Calculations on trigonal intermetallic RuCo₂Ag in P3m1 with SevenNet-0 (machine-learned potential) yield an elastic stiffness coefficient c44 of 34.53 GPa, a ν_VRH of 0.387, an aggregate compressional wave velocity VP of 5.327 km s⁻¹, a S-wave velocity of the polycrystalline material of 2.288 km s⁻¹ and an elastic-constant Debye temperature TD of 323.2 K.
Calculations on tetragonal MgAg₂TiSe₄ (magnesium silver titanium selenide) in I4̄ with MACE-MPA-0 (machine-learned potential) yield an elastic stiffness coefficient c44 of 15.39 GPa, a ν_VRH of 0.371, an aggregate compressional wave velocity VP of 3.433 km s⁻¹, a S-wave velocity of the polycrystalline material of 1.554 km s⁻¹ and an elastic-constant Debye temperature TD of 173.4 K.